Calculated properties

Formula  System  Functional  Remark  Result
isolated neutral Mn–I atom pair  lowest-energy electronic solution found, head-on encounter, energy as ECM  scalar-relativistic CCSD(T)  not checked against measurements; less sure, as one determinant describes the pair poorly  distance of closest approach (at 1 eV) 1.995 Å; distance of closest approach (at 3 eV) 1.883 Å; distance of closest approach (at 10 eV) 1.666 Å
an isolated pair of neutral Na and Ni atoms  lowest electronic state found, head-on collision, by centre-of-mass energy  scalar-relativistic Hartree-Fock  not checked against measurements  distance of closest approach (at 3 eV) 1.913 Å; distance of closest approach (at 10 eV) 1.406 Å; distance of closest approach (at 30 eV) 1.119 Å; distance of closest approach (at 100 eV) 0.859 Å; distance of closest approach (at 300 eV) 0.627 Å; distance of closest approach (at 1000 eV) 0.4214 Å
isolated neutral Mg–Br atom pair  lowest-energy electronic solution found, head-on encounter, energy as ECM  scalar-relativistic r2SCAN  not checked against measurements  distance of closest approach (at 3000 eV) 0.312 Å
isolated neutral Kr–Au atom pair  lowest-energy electronic solution found, head-on encounter, energy as ECM  scalar-relativistic ωB97M-V  not checked against measurements  distance of closest approach (at 1 eV) 2.291 Å; distance of closest approach (at 3 eV) 2.025 Å; distance of closest approach (at 10 eV) 1.740 Å; distance of closest approach (at 30 eV) 1.480 Å; distance of closest approach (at 100 eV) 1.195 Å; distance of closest approach (at 300 eV) 0.953 Å
isolated neutral Rb–I atom pair  lowest-energy electronic solution found, head-on encounter, energy as ECM  scalar-relativistic CCSD(T)  not checked against measurements  distance of closest approach (at 1000 eV) 0.699 Å; distance of closest approach (at 3000 eV) 0.4903 Å
isolated neutral Hg–Tl atom pair  lowest-energy electronic solution found, head-on encounter, energy as ECM  scalar-relativistic ωB97M-V  not checked against measurements; lacks spin-orbit coupling, which matters here  distance of closest approach (at 1 eV) 2.377 Å; distance of closest approach (at 3 eV) 2.158 Å; distance of closest approach (at 10 eV) 1.886 Å; distance of closest approach (at 30 eV) 1.625 Å; distance of closest approach (at 100 eV) 1.334 Å
isolated neutral Cu–Se atom pair  lowest-energy electronic solution found, head-on encounter, energy as ECM  scalar-relativistic CCSD(T)  not checked against measurements  distance of closest approach (at 1 eV) 1.669 Å; distance of closest approach (at 3 eV) 1.592 Å; distance of closest approach (at 10 eV) 1.436 Å; distance of closest approach (at 30 eV) 1.237 Å; distance of closest approach (at 100 eV) 0.996 Å
system of two uncharged Tc atoms in free space  lowest-energy electronic solution found, head-on encounter, energy as ECM  scalar-relativistic ωB97M-V  not checked against measurements  distance of closest approach (at 1 eV) 1.645 Å; distance of closest approach (at 3 eV) 1.589 Å; distance of closest approach (at 10 eV) 1.475 Å; distance of closest approach (at 30 eV) 1.321 Å; distance of closest approach (at 100 eV) 1.109 Å; distance of closest approach (at 300 eV) 0.903 Å
isolated neutral P–Hf atom pair  lowest-energy electronic solution found, head-on encounter, energy as ECM  scalar-relativistic PBE0  not checked against measurements; lacks spin-orbit coupling, which matters here  distance of closest approach (at 1 eV) 1.728 Å; distance of closest approach (at 3 eV) 1.668 Å; distance of closest approach (at 10 eV) 1.523 Å; distance of closest approach (at 30 eV) 1.309 Å; distance of closest approach (at 100 eV) 1.040 Å; distance of closest approach (at 300 eV) 0.801 Å
isolated neutral Ru–Ir atom pair  lowest-energy electronic solution found, head-on encounter, energy as ECM  scalar-relativistic r2SCAN  not checked against measurements; lacks spin-orbit coupling, which matters here  distance of closest approach (at 1 eV) 1.740 Å; distance of closest approach (at 3 eV) 1.679 Å; distance of closest approach (at 10 eV) 1.552 Å; distance of closest approach (at 30 eV) 1.387 Å; distance of closest approach (at 100 eV) 1.170 Å
isolated neutral Tc–La atom pair  lowest-energy electronic solution found, head-on encounter, energy as ECM  scalar-relativistic LDA  not checked against measurements  distance of closest approach (at 1 eV) 1.660 Å; distance of closest approach (at 3 eV) 1.626 Å; distance of closest approach (at 10 eV) 1.536 Å; distance of closest approach (at 30 eV) 1.393 Å; distance of closest approach (at 100 eV) 1.180 Å; distance of closest approach (at 300 eV) 0.960 Å
an isolated pair of neutral Al and Xe atoms  lowest electronic state found, head-on collision, by centre-of-mass energy  scalar-relativistic PBE0  not checked against measurements  distance of closest approach (at 1 eV) 2.464 Å; distance of closest approach (at 3 eV) 2.138 Å; distance of closest approach (at 10 eV) 1.777 Å; distance of closest approach (at 30 eV) 1.450 Å; distance of closest approach (at 100 eV) 1.083 Å; distance of closest approach (at 300 eV) 0.803 Å
isolated neutral Co–Re atom pair  lowest-energy electronic solution found, head-on encounter, energy as ECM  scalar-relativistic CCSD(T)  not checked against measurements; lacks spin-orbit coupling, which matters here  distance of closest approach (at 10 eV) 1.487 Å; distance of closest approach (at 30 eV) 1.283 Å; distance of closest approach (at 100 eV) 1.058 Å
isolated neutral Si–As atom pair  lowest-energy electronic solution found, head-on encounter, energy as ECM  scalar-relativistic ωB97M-V  not checked against measurements  distance of closest approach (at 1000 eV) 0.487 Å; distance of closest approach (at 3000 eV) 0.3217 Å
isolated neutral Na–Mg atom pair  lowest-energy electronic solution found, head-on encounter, energy as ECM  scalar-relativistic LDA  not checked against measurements  distance of closest approach (at 1 eV) 2.179 Å; distance of closest approach (at 3 eV) 1.804 Å; distance of closest approach (at 10 eV) 1.334 Å; distance of closest approach (at 30 eV) 1.036 Å; distance of closest approach (at 100 eV) 0.785 Å; distance of closest approach (at 300 eV) 0.539 Å
isolated neutral Li–Ag atom pair  lowest-energy electronic solution found, head-on encounter, energy as ECM  scalar-relativistic LDA  not checked against measurements  distance of closest approach (at 1 eV) 1.515 Å; distance of closest approach (at 3 eV) 1.398 Å; distance of closest approach (at 10 eV) 1.189 Å; distance of closest approach (at 30 eV) 0.966 Å; distance of closest approach (at 100 eV) 0.716 Å; distance of closest approach (at 300 eV) 0.504 Å
isolated neutral Nb–Tc atom pair  lowest-energy electronic solution found, head-on encounter, energy as ECM  scalar-relativistic Hartree-Fock  not checked against measurements  distance of closest approach (at 3000 eV) 0.4759 Å
isolated neutral Te–Ta atom pair  lowest-energy electronic solution found, head-on encounter, energy as ECM  scalar-relativistic LDA  not checked against measurements; lacks spin-orbit coupling, which matters here  distance of closest approach (at 1 eV) 1.903 Å; distance of closest approach (at 3 eV) 1.852 Å; distance of closest approach (at 10 eV) 1.723 Å; distance of closest approach (at 30 eV) 1.526 Å; distance of closest approach (at 100 eV) 1.248 Å
isolated neutral La–Au atom pair  lowest-energy electronic solution found, head-on encounter, energy as ECM  scalar-relativistic r2SCAN  not checked against measurements; r2SCAN's free La atom has a configuration that isn't the lowest in CCSD(T)  distance of closest approach (at 1 eV) 1.992 Å; distance of closest approach (at 3 eV) 1.909 Å; distance of closest approach (at 10 eV) 1.738 Å; distance of closest approach (at 30 eV) 1.524 Å; distance of closest approach (at 100 eV) 1.263 Å
isolated neutral Co–Hf atom pair  lowest-energy electronic solution found, head-on encounter, energy as ECM  scalar-relativistic MP2  not checked against measurements; lacks spin-orbit coupling, which matters here; less sure, as one determinant describes the pair poorly  distance of closest approach (at 100 eV) 1.030 Å
isolated neutral Co–Au atom pair  lowest-energy electronic solution found, head-on encounter, energy as ECM  scalar-relativistic Hartree-Fock  not checked against measurements  distance of closest approach (at 1 eV) 2.035 Å; distance of closest approach (at 3 eV) 1.898 Å; distance of closest approach (at 10 eV) 1.664 Å; distance of closest approach (at 30 eV) 1.410 Å; distance of closest approach (at 100 eV) 1.116 Å; distance of closest approach (at 300 eV) 0.875 Å
isolated neutral F–Sb atom pair  lowest-energy electronic solution found, head-on encounter, energy as ECM  scalar-relativistic ωB97M-V  not checked against measurements  distance of closest approach (at 1000 eV) 0.4856 Å; distance of closest approach (at 3000 eV) 0.3172 Å
isolated neutral Mo–Sb atom pair  lowest-energy electronic solution found, head-on encounter, energy as ECM  scalar-relativistic PBE0  not checked against measurements  distance of closest approach (at 1 eV) 2.032 Å; distance of closest approach (at 3 eV) 1.935 Å; distance of closest approach (at 10 eV) 1.756 Å; distance of closest approach (at 30 eV) 1.525 Å; distance of closest approach (at 100 eV) 1.224 Å; distance of closest approach (at 300 eV) 0.953 Å
isolated neutral Li–K atom pair  lowest-energy electronic solution found, head-on encounter, energy as ECM  scalar-relativistic CCSD(T)  not checked against measurements  distance of closest approach (at 1 eV) 1.978 Å; distance of closest approach (at 3 eV) 1.618 Å; distance of closest approach (at 10 eV) 1.258 Å; distance of closest approach (at 30 eV) 0.966 Å; distance of closest approach (at 100 eV) 0.639 Å; distance of closest approach (at 300 eV) 0.4179 Å
isolated neutral C–Hf atom pair  lowest-energy electronic solution found, head-on encounter, energy as ECM  scalar-relativistic r2SCAN  not checked against measurements  distance of closest approach (at 300 eV) 0.635 Å; distance of closest approach (at 1000 eV) 0.435 Å; distance of closest approach (at 3000 eV) 0.2888 Å
an isolated pair of neutral Fe and Ir atoms  lowest electronic state found, head-on collision, by centre-of-mass energy  scalar-relativistic PBE0  not checked against measurements  distance of closest approach (at 300 eV) 0.853 Å; distance of closest approach (at 1000 eV) 0.645 Å; distance of closest approach (at 3000 eV) 0.469 Å
isolated neutral I–W atom pair  lowest-energy electronic solution found, head-on encounter, energy as ECM  scalar-relativistic MP2  not checked against measurements  distance of closest approach (at 300 eV) 1.006 Å; distance of closest approach (at 1000 eV) 0.751 Å
an isolated pair of neutral Mg and Cs atoms  lowest electronic state found, head-on collision, by centre-of-mass energy  scalar-relativistic LDA  not checked against measurements  distance of closest approach (at 1 eV) 2.753 Å; distance of closest approach (at 3 eV) 2.266 Å; distance of closest approach (at 10 eV) 1.800 Å; distance of closest approach (at 30 eV) 1.437 Å; distance of closest approach (at 100 eV) 1.057 Å; distance of closest approach (at 300 eV) 0.786 Å
isolated neutral As–Lu atom pair  lowest-energy electronic solution found, head-on encounter, energy as ECM  scalar-relativistic ωB97M-V  not checked against measurements  distance of closest approach (at 1000 eV) 0.665 Å; distance of closest approach (at 3000 eV) 0.4879 Å
isolated neutral Si–Zr atom pair  lowest-energy electronic solution found, head-on encounter, energy as ECM  scalar-relativistic MP2  not checked against measurements  distance of closest approach (at 1 eV) 1.769 Å; distance of closest approach (at 3 eV) 1.688 Å; distance of closest approach (at 10 eV) 1.517 Å; distance of closest approach (at 30 eV) 1.293 Å; distance of closest approach (at 100 eV) 1.022 Å; distance of closest approach (at 300 eV) 0.755 Å
isolated neutral Ru–Lu atom pair  lowest-energy electronic solution found, head-on encounter, energy as ECM  scalar-relativistic Hartree-Fock  not checked against measurements  distance of closest approach (at 3 eV) 1.873 Å; distance of closest approach (at 10 eV) 1.616 Å; distance of closest approach (at 30 eV) 1.394 Å; distance of closest approach (at 100 eV) 1.149 Å; distance of closest approach (at 300 eV) 0.931 Å; distance of closest approach (at 1000 eV) 0.706 Å
isolated neutral Ga–Ag atom pair  lowest-energy electronic solution found, head-on encounter, energy as ECM  scalar-relativistic Hartree-Fock  not checked against measurements  distance of closest approach (at 1 eV) 2.081 Å; distance of closest approach (at 3 eV) 1.891 Å; distance of closest approach (at 10 eV) 1.623 Å; distance of closest approach (at 30 eV) 1.375 Å; distance of closest approach (at 100 eV) 1.113 Å; distance of closest approach (at 300 eV) 0.869 Å